First-principles data

- Si(100)-(2×1) slab with one OH at the same end of every dimer in a row and one H at the opposite end, Mo atom (in C12H31MoN4; bonded to 4 N, and to O of the surface) of reacted Mo(NtBu)2(NMe2)2 (turned into C12H31MoN4 (with H from the slab, on O)), coverage 0.42 per nm²: r2SCAN+rVV10 (remark: the surface is metastable, as it has a lower form; other products may be lower) Mo-N bond length (min) 1.75 Å, largest bond length d(Mo–N) 2.30 Å, r(Mo_ads–O_surf) 1.99 Å, Δz above the uppermost heavy atom of the adsorbate-free surface 2.0 Å